monoclinic HgMn₃O₆ [C2/m, No. 12] by r²SCAN+U -> crystal density 6.34 g/cm^3, signed distance to the hull of all other phases (positive above) 7 meV/atom, DOS(EF) 0.25 per eV per atom
orthorhombic LuSCl [Pmmn, No. 59] by rev-vdW-DF2 -> crystal density 5.30 g/cm^3, signed distance to the hull of all other phases (positive above) -9 meV/atom
Ti3SnB4 [R-3m] by r²SCAN -> crystal density 5.65 g/cm^3, signed distance to the hull of all other phases (positive above) 50 meV/atom, atomization energy per atom 6.14 eV per atom, DOS(EF) 0.41 per eV per atom
Mg7Fe4O8(OH)10 [P3m1] by r²SCAN+rVV10 -> crystal density 3.36 g/cm^3, signed distance to the hull of all other phases (positive above) 47 meV/atom, atomization energy per atom 4.68 eV per atom
OsBe2 [P-62m] by r²SCAN -> crystal density 12.02 g/cm^3, atomization energy per atom 5.57 eV per atom, DOS(EF) 0.043 per eV per atom
monoclinic BaC₂O₄·H₂O [C2/m, No. 12] by r²SCAN+rVV10 -> crystal density 3.54 g/cm^3, signed distance to the hull of all other phases (positive above) 40 meV/atom, atomization energy per atom 5.39 eV per atom
brezinaite (Cr₃S₄) by r²SCAN -> crystal density 3.90 g/cm^3, DOS(EF) 0.17 per eV per atom; vs measured: density 4.158 g/cm³ (x-ray)
monoclinic Li₁₃Sb₃Te₂ [C2/m, No. 12] by PBEsol -> crystal density 3.48 g/cm^3
hexagonal Ba₂CrOsO₆ [P6₃mc, No. 186] by r²SCAN+U -> crystal density 7.53 g/cm^3, signed distance to the hull of all other phases (positive above) -39 meV/atom
tetragonal CePt₅P [P4/mmm, No. 123] by r²SCAN -> crystal density 16.14 g/cm^3, atomization energy per atom 5.87 eV per atom, DOS(EF) 0.79 per eV per atom
Mn2VO4 [C2/c] by r²SCAN -> crystal density 4.85 g/cm^3, signed distance to the hull of all other phases (positive above) 5 meV/atom, atomization energy per atom 5.49 eV per atom
orthorhombic sodium manganese trifluoride [Pnma, No. 62] by r²SCAN -> crystal density 3.58 g/cm^3, signed distance to the hull of all other phases (positive above) -10 meV/atom, atomization energy per atom 4.32 eV per atom; vs measured: density 3.492 g/cm³ (X-ray density)
hexagonal Li₃PtGe [P-6, No. 174] by r²SCAN -> crystal density 6.29 g/cm^3, atomization energy per atom 3.16 eV per atom, DOS(EF) 0.36 per eV per atom
TiBH [P63/mmc] by PBE -> crystal density 4.19 g/cm^3, signed distance to the hull of all other phases (positive above) 15 meV/atom, atomization energy per atom 5.36 eV per atom, DOS(EF) 0.18 per eV per atom
Sr2CuSi3 [P6/mmm] by r²SCAN -> crystal density 3.96 g/cm^3, atomization energy per atom 4.12 eV per atom, DOS(EF) 0.26 per eV per atom
rhombohedral Ba₂La₆O₁₁ [R-3m, No. 166] by r²SCAN+rVV10 -> crystal density 6.50 g/cm^3, signed distance to the hull of all other phases (positive above) 11 meV/atom, atomization energy per atom 6.76 eV per atom
tetragonal Cs₂AgSbF₆ [P4/nmm, No. 129], nonmagnetic calculation by r²SCAN+rVV10 -> crystal density 5.12 g/cm^3, atomization energy per atom 3.76 eV per atom
monoclinic La₂NiFeO₆ [P2₁/c, No. 14] by r²SCAN+U -> crystal density 6.85 g/cm^3, signed distance to the hull of all other phases (positive above) 9 meV/atom, DOS(EF) 0.12 per eV per atom
tetragonal ordered Mg₀.₈Zn₀.₂O [I4/m, No. 87], nonmagnetic calculation by r²SCAN -> crystal density 4.30 g/cm^3, atomization energy per atom 4.94 eV per atom
rhombohedral niobium ditelluride [R-3m, No. 166] by r²SCAN+rVV10 -> crystal density 7.06 g/cm^3, signed distance to the hull of all other phases (positive above) 35 meV/atom, atomization energy per atom 4.44 eV per atom, DOS(EF) 0.63 per eV per atom; vs measured: density 7.62 g/cm³ (rhombohedral, distorted octahedral)
orthorhombic BaBiO₂Br [Cmcm, No. 63] by PBE -> crystal density 6.29 g/cm^3, signed distance to the hull of all other phases (positive above) -82 meV/atom, atomization energy per atom 4.35 eV per atom
Rb2MgFeF6 [I4/mmm] by r²SCAN -> crystal density 4.36 g/cm^3, signed distance to the hull of all other phases (positive above) 5 meV/atom, atomization energy per atom 4.42 eV per atom
Al2VO4 [Imma] by PBE -> crystal density 3.98 g/cm^3, signed distance to the hull of all other phases (positive above) 227 meV/atom, atomization energy per atom 6.00 eV per atom
SrGa2Ge2 [P-3m1] by r²SCAN -> crystal density 5.33 g/cm^3, atomization energy per atom 3.44 eV per atom, DOS(EF) 0.141 per eV per atom
high-pressure Ama2 lithium borohydride by r²SCAN -> crystal density 0.72 g/cm^3, signed distance to the hull of all other phases (positive above) 20 meV/atom, atomization energy per atom 3.20 eV per atom; vs measured: LiBH4 (Pnma): density 0.67 g/cm³
Ta5Zn18 [Pmmm], no spin by r²SCAN -> crystal density 9.93 g/cm^3, atomization energy per atom 2.91 eV per atom, DOS(EF) 0.334 per eV per atom
rhombohedral Zr₂CoAl₃ [R-3m, No. 166] by PBE -> crystal density 5.37 g/cm^3, signed distance to the hull of all other phases (positive above) 29 meV/atom, atomization energy per atom 5.14 eV per atom, DOS(EF) 0.99 per eV per atom
triclinic Ca₂Ni₃Mn₂O₁₂ [P-1, No. 2] by r²SCAN+U -> crystal density 4.26 g/cm^3, signed distance to the hull of all other phases (positive above) 62 meV/atom
orthorhombic LiSc₂GeSi [Cmmm, No. 65] by PBE -> crystal density 3.56 g/cm^3, signed distance to the hull of all other phases (positive above) 91 meV/atom, atomization energy per atom 4.28 eV per atom, DOS(EF) 0.69 per eV per atom
hexagonal V₆Ge₂C [P-62m, No. 189] by r²SCAN -> crystal density 6.86 g/cm^3, atomization energy per atom 5.25 eV per atom, DOS(EF) 0.59 per eV per atom
orthorhombic sodium niobate [Pnma, No. 62] by r²SCAN -> crystal density 4.65 g/cm^3, atomization energy per atom 5.94 eV per atom; vs measured: NaNbO3 (lueshite, Pbcm): density 4.575 g/cm³ (X-ray density)
tetragonal TcAl₂ [I4/mmm, No. 139] by r²SCAN -> crystal density 5.88 g/cm^3, signed distance to the hull of all other phases (positive above) 69 meV/atom, atomization energy per atom 4.94 eV per atom, DOS(EF) 0.65 per eV per atom